Simulation summary

## H2O2 on an a-InGaZnO4 surface with an OH density of 6.9 nm⁻², molecular adsorption, coverage 0.86 nm⁻²
rev-vdW-DF2//r2SCAN+rVV10 results
remark: not checked against measurements; one small patch, and a learned potential made the glass; the surface is metastable, as it has a lower form
binding energy to the surface (negative if bound): -1.07 eV

## aqueous reaction with reactants H2O and SiF2(OH)(OSiF3) and products SiF3(OH) and SiF2(OH)2, 1 mol dm⁻³ in pure water, undissociated forms, no explicit solvent
LC-ωPBE-D3(BJ)/SMD//B3LYP-D4 results
remark: checked against only a few measurements
reaction free energy at 25 °C: -9.6 kJ mol⁻¹

## an isolated pair of neutral Rh and Pd atoms, lowest electronic state found, relative to the separate atoms
scalar-relativistic PBE0 results
remark: not checked against measurements
potential energy of interaction with the atoms 0.35 Å apart: 8236.2 eV
potential energy of interaction with the atoms 0.4 Å apart: 5638.7 eV
potential energy of interaction with the atoms 0.45 Å apart: 4018.1 eV
potential energy of interaction with the atoms 0.5 Å apart: 2961.7 eV
potential energy of interaction with the atoms 0.6 Å apart: 1689.3 eV
potential energy of interaction with the atoms 0.7 Å apart: 974.0 eV

## S at the Σ3(110) twist GB in bcc Mo, solute coverage 1.19 atoms/nm²
DFT-r2SCAN results
remark: this method missed its lab check
E_seg at the most stable site (reference: most stable site in bulk Mo, negative = bound): -0.63 eV

## polar orthorhombic (Pca21) ZrO2 with Sr on 3.12% of the cation sites and compensating vacancies on 1.56% of the O sites, fully relaxed, single Zr31SrO63 SQS
r2SCAN+rVV10 results
remark: not checked against measurements
orientationally averaged ε∞: 4.99

## Ti(NH2)Br* → Ti(HBr)(NH)* on N/Ti-terminated TiN(100)
optB88-vdW//rev-vdW-DF2 results
remark: this method puts whole depositions too far uphill
reaction energy E_rxn, non-interacting separate adsorbates: 2.93 eV

## neutral aqueous hydrolysis of the Si–N linkage in a Si(OSiH3)3-NHSiH3 cluster representing silicon oxynitride, neat H₂O, associative path, 3 added explicit H₂O
ωB97M-V/C-PCM//B3LYP-D4 results
remark: this method missed its lab check; the change with temperature is unreliable; ωB97M-V's Si-N barriers are far below those from measured etch rates
log10 of the reaction rate per bond in 1/s from the Eyring equation for pure water at 80 °C: -2.3
log10 of the reaction rate per bond in 1/s from the Eyring equation for pure water at 160 °C: -1.5

## (0001) surface of β-Si3N4 with 6.0 OH and 6.0 NH groups per square nanometre, reaction O-H* + Mo(NtBu)2(NMe2)2 → O-Mo(NtBu)(NHtBu)(NMe2)2* (Mo(NtBu)2(NMe2)2 = bis(tert-butylimido)bis(dimethylamido)molybdenum), 1.50 nm² of surface per supercell
HSE06-D3(BJ)//r2SCAN+rVV10 results
remark: not checked against measurements; the slab has a lower form
ΔE_rxn (separated reactants → adsorbed products): -1.20 eV

## rs-Al0.67Sc0.33N with 16.7 cation% Lu, fully relaxed, single Al24Sc16Lu8N48 SQS
r2SCAN+rVV10 results
ECN(N): 5.6
mean bond length around N: 2.149 Å

## amorphous multicomponent oxide with In, Ga and Zn cations in a mole ratio of 1:3:2, Ga atom (bonded to 4 O at 1.80 to 1.86 Å), non-defective cell, melt-quench realization 2
LAK on r2SCAN geometries results
remark: such values missed their lab check; a learned potential made the glass
⁷¹Ga quadrupolar coupling constant C_Q: -13.9 MHz

## amorphous Ga-Zn mixed oxide with a molar Ga-to-Zn ratio of 1:1, Ga atom (neighbours O at 1.85, 1.87, 1.96 and 2.24 Å; nearest metal Ga at 2.89 Å; 1.81 Å from the defect) with the most spin in its sphere at an O vacancy (charge +1; the missing O was bonded to 2 Ga and 1 Zn; nearest metals Ga at 1.8 Å, Ga at 1.9 Å, Zn at 2.6 Å, Ga at 3.5 Å and Ga at 3.8 Å)
HSE06 on r2SCAN geometries results
remark: a learned potential made the glass; this form is never the stable one in HSE06
s contribution to the local spin moment in the PAW sphere: 0.066 electrons
p spin population ρp inside the atom's PAW sphere: 0.084 electrons
d contribution to the atomic spin moment inside the PAW sphere: 0.009 electrons

## the product complex of the gas-phase protolysis Mo(CH2CHCH2)Cp(CO)2 + CH3OH → Mo(CH2CHCH2)(CH3O)(CO)2 + CpH, singlet
ωB97X-D3(BJ) results
d(Mo–C) for the bond broken by the reaction: 2.25 Å
MBO of the Mo–C bond that breaks in the reaction: 2.47
d(H–O) for the bond broken by the reaction: 2.16 Å
MBO of the H–O bond that breaks in the reaction: 0.00
Mo–O distance (bond formed in the reaction): 2.13 Å
Mayer bond order (MBO) of the Mo–O bond created during the reaction: 0.69

## Si–Ge oxidation by ClO⁻(aq) in SiGe modeled as the SiH2(GeH3)-GeH3 cluster, microsolvated by 3 additional H2O, c(etchant) = 1 mol/L, oxidation in multiple steps
ωB97M-V/C-PCM//B3LYP-D4 results
remark: this method missed its lab check; ωB97M-V's barriers for Ge and SiGe are far above those from measured etch rates
ΔG‡ at 25 °C (maximum rise in G from the reactants or any prior minimum): 55.0 kJ mol⁻¹
log10 of the Eyring rate constant per bond (s⁻¹) at 25 °C and 1 M etchant: 3.2

## 4H-SiC, Zn_Si defect, 4H, q = 0, S = 1, Si(h) site, approx. Cs symmetry
r2SCAN on HSE06 geometries results
N↑ − N↓ summed over all C atoms: 1.77 electrons
N↑ − N↓ summed over all Si atoms: 0.07 electrons
N↑ − N↓ summed over all Zn atoms: 0.15 electrons

## gas-phase DI channel e⁻ + CrCl2 → 2e⁻ + CrCl⁺ + Cl
ωB97M-V//ωB97X-D3(BJ) results
remark: not checked against measurements
thermochemical threshold Eth(0 K): 12.01 eV

## corundum (Al2O3), Mo_Al defect, charge q = 0, 2S = 3, n_def = 1×10²⁰ cm⁻³, T = 300 K, BTE-RTA
PBEsol (partly with r2SCAN force constants) + T-matrix and Boltzmann transport results
remark: the same calculation in r2SCAN missed its lab check; leaves out scattering by the defect's spin or reorientation
50% accumulation frequency of the lattice thermal conductivity: 4.0 THz
phonon mean free path Λ corresponding to a normalized cumulative thermal conductivity of 50%: 41 nm

## amorphous In-Zn mixed oxide with a molar In-to-Zn ratio of 1:3, Zn atom (neighbours O at 1.86, 1.91, 2.05 and 2.06 Å; nearest metal Zn at 2.71 Å; 4.7 Å from the defect) at an O vacancy (charge +1; the missing O was bonded to 4 Zn; nearest metals Zn at 1.7 Å, Zn at 2.0 Å, Zn at 2.4 Å, Zn at 2.5 Å and Zn at 3.4 Å)
HSE06 on r2SCAN geometries results
remark: a learned potential made the glass; this form is never the stable one in HSE06
s contribution to the local spin moment in the PAW sphere: 0.004 electrons
p spin population ρp inside the atom's PAW sphere: 0.004 electrons
d contribution to the atomic spin moment inside the PAW sphere: 0.001 electrons

## the gas-phase dissociative ionization e⁻ + HfCp2(NH2) → HfCp2⁺ + NH2 + 2 e⁻
ωB97M-V//ωB97X-D3(BJ) results
remark: not checked against measurements
thermochemical threshold Eth(0 K): 9.86 eV

## amorphous SiO2 layer between (110)-oriented molybdenum electrodes with an additional 1.8 oxygen atoms per square nanometre, added Cl atom (bonded to 3 Mo at 2.44 to 2.62 Å; 2.0 Å into the amorphous SiO2 from the electrode's outer plane) at Cl on O's site (2.0 Å into the amorphous SiO2 from the electrode's outer plane) in a stack
r2SCAN ΔSCF results
remark: atoms' shifts narrowly missed their lab check; one small model of the interface; the stack has a lower, rebuilt form; includes a wider rearrangement of the stack; atoms move off their sites; the oxide's binding energies are probably too high
EB(Cl 2p3/2) relative to EF, calibrated to one measured peak: 198.92 eV

## MgSiO3 glass, reaction Si-O + HF → Si-F + H-O of one molecule with one Si-O bond, reaction at Si in 4-fold O coordination, cleaving a representative 1.62 Å bond to O that is linked to 1 Si and 2 Mg at 98° and 130° to the cleaved bond
r2SCAN on r2SCAN+rVV10 geometries results
remark: not checked against measurements; a learned potential made the glass; other bonds change too; the search is unsure in glasses with a metal
pre-reactive complex energy relative to the separated reactants (free molecule and empty glass): -1.03 eV

## Ga2O3 in the amorphous phase, O atom (bonded to 3 Ga; 2.38 Å from the defect) at an O vacancy holding two H (charge 0; as two H on metals; the missing O was bonded to 3 Ga; nearest metals Ga at 1.6 Å, Ga at 1.8 Å, Ga at 2.7 Å, Ga at 2.8 Å and Ga at 3.4 Å)
LAK on r2SCAN geometries results
remark: such values missed their lab check; a learned potential made the glass
¹⁷O quadrupole coupling constant (C_Q): 5.43 MHz

## bond scission in Ta(HF)NF* to give TaNF* and HF* on the N-terminated ε-TaN(10-11) slab
harmonic transition-state theory on rev-vdW-DF2 results
remark: this method missed its lab check on barriers; freeing the products takes more than this barrier; a reactant or product has no intact minimum
200 °C forward rate constant, log10(k/s⁻¹): 8.8
300 °C forward rate constant, log10(k/s⁻¹): 9.6
400 °C forward rate constant, log10(k/s⁻¹): 10.1

## methylated amorphous SiO2 (a model of SiOCH), with 2.8 Si-CH3 and 1.4 OH per nm², bis(diethylamino)silane adsorbed on a full inhibitor layer of (dimethylamino)trimethylsilane (bound by SiMe3(NMe2) + H* → SiC3H9* + C2H7N; 0.7 per nm²), 1.45 nm² cell, gas at 10 Pa
transition-state theory on rev-vdW-DF2//r2SCAN+rVV10 results
remark: not checked against measurements; one patch of a glass that a learned potential made; the slab may have a lower form; with estimated vibrations
log10(equilibrium coverage) of the molecularly adsorbed species at 250 °C, as a fraction of sites and with reactions neglected: -8.8

## clean m-ZrO2(-111), surface O atom (bonded to 3 Zr, and to Hf of the adsorbate; 0.2 Å below the adsorbate-free surface's top heavy atom) beside the adsorbed product of the step HfCl4 → HfCl3* + Cl*, adsorbed at an areal density of 0.75/nm²
r2SCAN on r2SCAN+rVV10 geometries results
remark: the product may have lower forms
Bader charge on O in the ground state: -1.33 e
Bader charge on core-ionised O, counting the hole's positive charge: -0.82 e

## clean (111)-oriented copper surface, one impact of a neutral 75 eV Ar atom, incident perpendicular to a 0 K slab, targeted 0.1 Å from the uppermost Cu atom, undeflected path passing 0.10 Å from a top Cu atom and 1.36 Å from one 2.1 Å below the top
r2SCAN+rVV10 on r2SCAN geometries results
remark: not checked against measurements; the pseudopotentials make the closest collision's repulsion too high; a longer run might end differently; one trajectory, not a mean
reaction energy for initial slab + free projectile → relaxed slab + outgoing species at rest: 1.71 eV

## gas-phase dissociative electron attachment e⁻ + tBuCHO → (CH3)3CCO + H⁻, parent molecule: 2,2-dimethylpropanal
CCSD(T)//ωB97X-D3(BJ) results
remark: not checked against measurements
thermochemical threshold Eth(0 K): 3.05 eV

## one Ta atom on free-standing pristine monolayer 1H-MoTe2
rev-vdW-DF2 on r2SCAN+rVV10 geometries results
remark: the same calculation in r2SCAN+rVV10 missed its lab check; the top is a crossing of two electronic states
ETS − E_free atom for penetration through the sheet: -1.96 eV

## interfacial W in the Rh(111)/Si3N4(0001) coincidence interface (beta polymorph of Si3N4), areal solute density 1/1.56 nm⁻², commensurate 25:3 surface cells, θ = 30°, ε(Si3N4) = 2%, 2%
DFT-PBEsol results
remark: the same calculation in r2SCAN missed its lab check; an idealized interface, with no sites tried inside the Si3N4; includes a transfer of charge that parted faces wouldn't have
effect of solute on work of separation, per solute atom, Rice-Wang (positive = cohesion-enhancing, negative = embrittling), Si3N4-side fracture surface carrying the solute: 3.42 eV

## Nb (Im-3m), Cu on Nb's site
RPBE results
remark: the same calculation in PBEsol missed its lab check
defect relaxation volume: -5.3 Å3
formation energy sensitivity to equibiaxial tensile strain in the (110) plane, ∂E_form/∂ε: 28 meV/%
formation energy change per unit tensile strain under [100] uniaxial stress: 16 meV/%

## first intermediate in the aqueous cleavage of the Si-O bond of Si(OSiH3)2(OCH3)-OSiH3 (a cluster model of SiO2) by water (helped by H3PO4), 3 further explicit waters, etchant at 1 mol/L, associative path; at this point: adduct
ωB97M-V/SMD//B3LYP-D4 results
WBI of the Si–O bond to the leaving group: 0.57
IAO charge on the central Si atom: 1.86 e
IAO-derived partial atomic charge on the O being displaced: -1.00 e

## gaseous ZnH, name: zinc monohydride
ωB97M-V//ωB97X-D3(BJ) results
Zn 4s weight in the excess-electron MO of the relaxed anion: 42 %
H 1s weight in the excess-electron MO of the relaxed anion: 38 %
proportion of the added electron's orbital lying outside the occupied shells of the free atoms at the optimized anion geometry: 20 %
RMS radius of the excess-electron orbital in the relaxed anion: 2.2 Å

## an extra H atom in amorphous WN, mean over cells
r2SCAN on a learned potential's geometries results
remark: a learned potential made the glass; too high, as those sites weren't relaxed in DFT
median energy of its other sites above the most stable: 1.39 eV